First-principles data

With hybrid DFT (HSE06), we obtain for an O vacancy with added H near the interface of monoclinic HfO2(001) on amorphous SiO2 (0.8 Å into the monoclinic HfO2 from interface 2) (remark: one site in one model; this method missed its lab check) a thermodynamic transition level ε(+1/0) referenced to the valence band maximum of monoclinic HfO<sub>2</sub> of 4.93 eV.